According to r2SCAN, a (010) slab of orthorhombic Ti3Ba4O10 (Fmm2, #42) has an ionization energy of 3.29 eV.

According to r2SCAN+D3, orthorhombic Sb4S3 (Pnma, #62) has a maximum IR mode intensity of 249 km/mol per formula unit, a summed intensity of all IR-active modes per unit volume of 5.29 km/mol per Å³, a ratio of strongest-line to total infrared intensity (I_max/I_tot) of 22 % and a highest zone-centre vibrational wavenumber excluding the longitudinal-optical (LO) shift of 345 cm⁻¹.

According to r2SCAN, Ti2WGe2 (P4/mbm) has a mean atomic volume of 15.5 Å³ per atom.

At the r2SCAN level, Sc3Sb2Se (Immm) shows a net spin moment of 0.00 μB/atom.